DFT results

r2SCAN on HSE06 geometries run on Si, Nb_Si, charge -1, spin 1, about Td symmetry, nucleus: Nb with 4 Si at 2.50 Å, part of the defect and with the most spin (remark: transition-metal guests' couplings missed their lab check; the orbital term is left out, and may be large; in a test radical the isotropic part was over 25% off the all-electron value) finished: anisotropic hyperfine constant b of ⁹³Nb (A∥ = a + 2b) = 0.00 MHz
PBEsol on HSE06 geometries run on monoclinic HfO2, Nb_Hf, charge -1, spin 1, about C1 symmetry, nucleus: Nb with 7 O at 2.11 to 2.28 Å, part of the defect and with the most spin (remark: transition-metal guests' couplings missed their lab check; the orbital term is left out, and may be large) finished: anisotropic hyperfine constant b of ⁹³Nb (A∥ = a + 2b) = 25.0 MHz